DFT results

formula, space group, case, theory, remark, result
YScTa2Ir4P4, Pm, -, PBEsol, doubtful, harmonic average of the effective mass of holes over crystal directions 0.702 mₑ
ZrReS4, C2/m, "two-dimensional crystal, N = 2 layers", r²SCAN+rVV10, -, ionization energy 5.94 eV